Within r2SCAN on r2SCAN+rVV10 geometries, a surface O atom (bonded to Si, and to C of the adsorbate; accepting an H bond from O; 0.9 Å below the adsorbate-free surface's top heavy atom) beside reacted HCHO (inserted into a surface Si-O bond) on amorphous SiO2 with 4.1 OH groups/nm² (θ = 0.69 nm⁻²) (remark: one small patch, and a learned potential made the glass; the surface is metastable, as it has a lower form; other products may be lower) is found to have a ground-state Bader charge of O of -1.39 e and a Bader charge on O in the core-hole state, including the charge of the hole of -0.79 e.